Within r2SCAN+rVV10, a free-standing (101) film of 8 cation layers cut from polar orthorhombic (Pca21) ZrO2 (polar axis c, with 1 × (F⁻ added on the positive face and O replaced by F on the negative face) per 37 Å² cell) (remark: not checked against measurements) is found to have an interlayer spacing between cation layers 7 and 8 (numbered from the positively polarized surface) of 1.657 Å. A Ga atom (neighbours O at 1.84, 1.87 and 1.88 Å; H at 1.52 Å; nearest metal Zn at 2.94 Å; 1.52 Å from the defect) at an O vacancy holding one H (charge -1; as H on metal; the missing O was bonded to 3 Ga; nearest metals Ga at 1.5 Å, Ga at 1.7 Å, Ga at 2.1 Å, Ga at 3.2 Å and Ga at 3.4 Å) in non-crystalline Ga-Zn oxide of metal composition Ga:Zn = 5:1 was studied in HSE06 on r2SCAN geometries (remark: such values missed their lab check; a learned potential made the glass; metals trap two of the electrons, and in HSE06 such forms are almost never as stable as charge +1), where its C_Q(⁷¹Ga) equals -23.9 MHz and its electric field gradient asymmetry parameter equals 0.53. a free-standing (-111) slab of monoclinic (P21/c) HfO2 with 6 cation layers (2×1 cell, bare, doped with 1 Si for Hf per 87 Å² cell, dopants in the outermost cation layer) was studied in r2SCAN+rVV10 (remark: not checked against measurements; the k-mesh can miss a band edge), where its ionization energy of the surface near the dopants equals 7.29 eV, its far-side ionization potential (IP) equals 6.84 eV, its electron affinity χ on the dopant side equals 3.09 eV, its depth of the conduction band minimum below the vacuum level of the far face equals 2.65 eV and its calculated band gap (counting any surface states) equals 4.20 eV. Within LAK on r2SCAN geometries, an O atom (neighbours In at 2.15 Å (which has 4 O), In at 2.16 Å (6 O), Zn at 2.27 Å (5 O), In at 2.29 Å (5 O); 3.55 Å from the defect) at an O vacancy holding one H (charge 0; as H on metal; the missing O was bonded to 2 In and 1 Ga; nearest metals Ga at 1.7 Å, In at 2.6 Å, Ga at 2.9 Å, Zn at 3.2 Å and Ga at 3.5 Å) in low-density a-InGaZnO4 model with ρ = 5.53 g·cm⁻³ (remark: not checked against measurements; a learned potential made the glass; it may ionize in a larger cell; this form is never the stable one in HSE06) is found to have a one-third of the trace of the ¹⁷O hyperfine tensor of -78.0 MHz, a smallest-magnitude principal value of the ¹⁷O hyperfine tensor of -69.0 MHz, a ¹⁷O hyperfine coupling Ayy (intermediate-magnitude principal value) of -70.0 MHz and a largest-magnitude principal value of the ¹⁷O hyperfine tensor of -95.0 MHz. Within optB86b-vdW, a van der Waals heterostructure of monolayer ZrSe2 on polar monolayer Ga2Se3 (α-In2Se3 structure) (1×1 on 1×1, polar layer lattice-matched by strain and polarized toward ZrSe2, contact on its tetrahedral side) (remark: not checked against measurements; rough, as the gap is nearly or fully closed) is found to have an interlayer binding energy per unit area of 22.00 meV/Å² and an interlayer spacing d (between the facing atomic planes) of 3.040 Å. heavily doped InGaZnO4 (R3m) in which 1.4×10²¹ titanium atoms per cm³ replace 11.1% of the zinc atoms (crystalline, separate Ga and Zn layers, periodic dopants (q = 0), undoped r2SCAN cell, w/o SOC) was studied in LAK on r2SCAN geometries (remark: the same calculation in HSE06 missed its lab check), where its calculated doped-minus-undoped band gap difference using the host-like band edges equals 0.192 eV. Within rev-vdW-DF2//r2SCAN+rVV10, the reaction C4H10O3P* + H2O → BuPO3H2 + OH* at a full inhibitor layer of butylphosphonic acid (bound by BuPO3H2 + OH* → PC4H10O3* + H2O; 5.6 per nm²) on Cu2O(100) with 5.6 bridging OH per 100 Å² (model for the native oxide on copper) (1.43 nm² surface unit cell) (remark: r2SCAN+rVV10 missed its lab check on layers' densities and losses; a higher saddle may lie on the way) is found to have an activation barrier from the adsorbed state of 1.36 eV and a saddle-point energy relative to the isolated reactants of 1.24 eV. Within ωB97X-D3(BJ), gaseous Ru(PF3)2⁻ (doublet, anion of: bis(trifluorophosphine)ruthenium) is found to have a Ru partial atomic charge (Hirshfeld) of -0.10 e, a Hirshfeld charge on each trifluorophosphine ligand of -0.45 e, a Ru Hirshfeld spin population of 1.00 and a Hirshfeld spin population on each trifluorophosphine ligand of 0.00. Within r2SCAN+rVV10, O_S in a puckered SnS single layer without substrate is found to have a stable charge state at midgap Fermi level of 0.00 e. Within B3LYP-D4/C-PCM, aqueous-phase Si–N bond cleavage by H2O in the silicon nitride model cluster Si(NH2)2F-NH2 (model with 3 extra explicit waters, reacting associatively in pure water) (remark: this method missed its lab check; ωB97M-V's Si-N barriers are far below those from measured etch rates) is found to have a Gibbs free energy increase at 25 °C between the two points that define the ωB97M-V barrier of 64.3 kJ mol⁻¹. Within B2GP-PLYP-D3(BJ)//ωB97X-D3(BJ), the gas-phase ion-pair formation e⁻ + HfCp2Cl2 → HfCp2Cl⁺ + Cl⁻ + e⁻ (remark: not checked against measurements) is found to have a thermodynamic threshold (T = 0 K) of 7.07 eV. Within B2GP-PLYP-D3(BJ)//ωB97X-D3(BJ), the gas-phase dissociation Co(CO)(NO)(SMe2) → Co(NO)(SMe2) + CO (remark: not checked against measurements) is found to have a BDE at 0 K of 1.64 eV. A substitutional B impurity at the Si site paired with Si on the N site in β-silicon nitride (P63/m) (most stable geometry for each charge state) was studied in r2SCAN (remark: not checked against measurements), where its relaxation volume in charge state +2 with the Fermi level at the valence band maximum equals 4.9 Å3, its relaxation volume for q = +2, EF at the CBM equals 9.5 Å3, its slope of defect formation energy vs. (001) biaxial tensile strain, charge state +2, Fermi level at VBM equals -349 meV/%, its minimum ∂E_form/∂ε over orientations, uniaxial tension along [100] with lateral relaxation, charge state +2, Fermi level at Ev equals -166 meV/% and its max. dE_f/dε over orientations (uniaxial stress ∥ [100], tensile ε > 0, q = +2, EF = E_VBM) equals 29 meV/%. the sublimation Rh4F20(s) → Rh4F20(g) (molecular crystal, space group P21/c, 2 formula units per primitive cell) was studied in PBE0-D4//rev-vdW-DF2 (remark: the same calculation in rev-vdW-DF2 missed its lab check on differences between like compounds; a free molecule has an imaginary mode; a free molecule's electronic state is unsure), where its vibrationless sublimation energy Δ_subE at 0 K equals 105.7 kJ mol⁻¹, its enthalpy change on sublimation at 298 K equals 101.2 kJ mol⁻¹ and its D4 dispersion correction to the static sublimation energy equals 133.3 kJ mol⁻¹. Within rev-vdW-DF2, P atom adsorbed on the Mo(321) surface is found to have a minimum adsorbate–surface P–Mo distance of 2.47 Å. Within PBEsol, aluminum nitride (AlN) (P63mc) (WZ, hydrostatic tensile loading) (remark: not checked against measurements; the crystal gives way abruptly) is found to have an ideal hydrostatic tensile strength (first maximum of the true stress) of 35.5 GPa and a mean linear engineering strain corresponding to the ideal strength of 14 %. Within r2SCAN, a Ga atom (bonded to 5 O; 3.69 Å from the defect) at an O vacancy (charge 0; the missing O was bonded to 3 Ga; nearest metals Ga at 1.5 Å, Ga at 1.8 Å, Ga at 2.1 Å, Ga at 3.2 Å and Ga at 3.5 Å) in amorphous In-Ga oxide (In:Ga = 1:5) (remark: such values missed their lab check; a learned potential made the glass) is found to have a C_Q(⁷¹Ga) of -14.8 MHz and an electric field gradient asymmetry parameter of 0.55. Me2NNH2 adsorbed on hydroxylated α-Al2O3(0001), with 15.3 bridging OH per nm² (coverage 0.73 per nm², intact) was studied in ωB97M-V//r2SCAN+rVV10 (remark: not checked against measurements), where its E_ads (negative for stable adsorption) equals -0.84 eV. a Si dangling bond (backed by two O and one Si) near the interface of SiO2 on Si(001) (model 2) (0.9 Å into the amorphous SiO2 from interface 1, total charge -1, reaction: Si-H → H in one of that atom's back bonds) was studied in r2SCAN (remark: one path at one site in one model; the bonds that change differ from those named; the same calculation in HSE06 missed its lab check), where its energy of the transition state relative to the neutral passivated site alone and an electron at the conduction edge of Si equals 2.54 eV. Chemical (antisite) disorder in titanium aluminide (TiAl) (P4/mmm) (long-range order parameter S = 0.00, with 1 fully ordered and 0 fully disordered) was studied in r2SCAN on PBEsol geometries, where its approximate percentage of the projected density of states at EF on Ti atoms equals 95 % and its approximate percentage of the projected density of states at EF on Al atoms equals 5 %. Within ωB97M(2)//PBE0-D3(BJ), the gas-phase reaction [InCl2(NH2)]2 → 2 InCl2(NH2) (remark: not checked against measurements) is found to have a ΔH_diss at 298 K of 245.2 kJ mol⁻¹. Within B3LYP-D4/C-PCM, the second transition state in the aqueous oxidation of the Si-P bond of SiH2(OH)-PH2 (a cluster model of phosphorus-doped silicon) by peracetic acid (3 further explicit waters, etchant at 1 mol/L, multistep oxidation; at this point: Si-O forms) is found to have a distance between the central Si and the leaving P of 2.296 Å, a magnitude of the imaginary vibrational frequency of 49 1/cm, a forming Si–O bond distance of 2.828 Å and a ∠(incoming group···central atom–leaving group) of 76 degrees. the conversion of adsorbed CH3C(C)C(C)CH and adsorbed oxygen into adsorbed CH2C(C)C(C)CH and adsorbed OH on Ru(10-11) was studied in rev-vdW-DF2 (remark: the barrier may be too low, as DFT didn't follow the whole path), where its C–H distance in the transition state, breaking bond equals 1.51 Å, its dTS(H-O), forming bond equals 1.13 Å, its rigid-slab imaginary frequency at the first-order saddle point, given as a positive number equals 774 1/cm, its net Bader charge of the adsorbate at the transition state equals -2.01 e and its ZPVE correction to the forward barrier height equals -0.14 eV. Within scalar-relativistic r2SCAN, the Na + Pt system (two neutral atoms in free space) (projectile: Na, target: Pt at rest, energy: lab frame, scattering: classical, potential: repulsive part, state: lowest found) (remark: not checked against measurements) is found to have a nuclear stopping cross-section εn at an incident energy of 112 eV of 76.8 eV Å², a nuclear stopping cross-section εn at an incident energy of 335 eV of 141 eV Å², a nuclear stopping cross-section εn at an incident energy of 1118 eV of 243 eV Å² and a nuclear stopping cross-section εn at an incident energy of 3354 eV of 364 eV Å². An O atom (bonded to 3 In at 2.06 to 2.19 Å) in amorphous oxide with a metal composition of In:Ga:Zn = 3:1:1 (pristine structure from quench run 2) was studied in LAK on r2SCAN geometries (remark: such values missed their lab check; a learned potential made the glass), where its ¹⁷O quadrupolar coupling constant C_Q equals 4.96 MHz. A Si self-interstitial in tantalum disilicide (TaSi2) (P6222) was studied in PBEsol + dilute-defect thermodynamics (remark: not checked against measurements), where its E_f,eff (low T, stoichiometric composition) equals 4.27 eV. the gas-phase dissociation AlMe2(O2CH)⁻ → AlMe2⁻ + O2CH was studied in ωB97M-V//ωB97X-D3(BJ) (remark: not checked against measurements; the ion is at best metastable), where its energy change on dissociation at 0 K equals 5.03 eV. an O vacancy near the amorphous-Al2O3/bixbyite-In2O3(001) interface (z = 5.2 Å into a-Al2O3 (z = 0 at interface 1), bonding neighbors: 3 Al) was studied in TASK (remark: one site in one model; one charge is only metastable; the defect moves or rebonds away from this site; not converged with the cell's size; the same calculation in HSE06 missed its lab check), where its EV-referenced ε(+1/0) of bixbyite In2O3 equals 3.69 eV. NiI2 adsorbed on Al/Ni-terminated NiAl(110) was studied in r2SCAN+rVV10//rev-vdW-DF2 (remark: the same calculation in rev-vdW-DF2 missed its lab check), where its adsorption energy (negative values indicate binding) equals -3.41 eV and its formation energy, ΔE_form, using solid Ni, HI gas and H2 gas as references equals -2.83 eV. The reaction Mo(NtBu)2(NMe2)2 → Mo(NtBu)2(NMe2)* + NMe2* (Mo(NtBu)2(NMe2)2 = bis(tert-butylimido)bis(dimethylamido)molybdenum) at a full inhibitor layer of butanethiol (bound by BuSH → C4H9* + S* + ½ H2; 2.7 per nm²) on bare W(110) surface (1.48 nm² supercell, gas pressure 10 Pa) was studied in transition-state theory on r2SCAN+rVV10 (remark: not checked against measurements; an unconfirmed saddle; the inhibitors move aside, over an unknown barrier; with estimated vibrations), where its Arrhenius activation energy referenced to the adsorbed state at 250 °C equals 1.63 eV, its log10 A (s⁻¹), reaction from the adsorbed state, 250 °C equals 9.3, its log10 of the surface reaction rate constant relative to the adsorbed state, k in s⁻¹, T = 250 °C equals -6.4, its log kb (base 10, backward reaction, s⁻¹) at 250 °C equals 4.9 and its base-10 logarithm of the per-site forward rate in s⁻¹ at 250 °C, assuming no reverse reaction equals -14.6. Within PBE0-D3(BJ)//ωB97X-D3(BJ), dissociative electron ionisation of an isolated SnHCl molecule into SnCl⁺, atomic hydrogen and 2 outgoing electrons (remark: not checked against measurements) is found to have a thermodynamic threshold (T = 0 K) of 9.61 eV. interstitial O in amorphous In-Ga-Zn oxide (In:Ga:Zn = 1:4:1) (at a site where it rests at charge 0 as a peroxide ion, with O bonded to Ga at 1.92 Å, Ga at 1.95 Å, and O bonded to Zn at 2.07 Å, In at 2.25 Å) was studied in HSE06 (remark: a learned potential made the glass; not checked against measurements, and a related check on crystals missed; one site in one model), where its E(0/2-) - E_VBM equals 1.83 eV.